DFT results

Formula & System & Method & Minimum N-Zr distance between adsorbate N and surface Zr [Å] & Minimum Hf-F distance between adsorbate Hf and surface F [Å] & Minimum Hf-O distance between adsorbate Hf and surface O [Å] & Largest Hf-N bond length change, adsorbed minus free molecule [Å] & Largest C-N bond length change, adsorbed minus free molecule [Å] & Largest C-H bond length change, adsorbed minus free molecule [Å] \\
\hline
Hf(NMe2)4 adsorbed on fluorinated monoclinic ZrO2(001), with 7.5 bridging F per nm² & adsorbed as the whole molecule, 0.93 per square nanometre & r²SCAN+rVV10 & 2.27 & 2.37 & 2.17 & 0.283 & 0.036 & -0.012 \\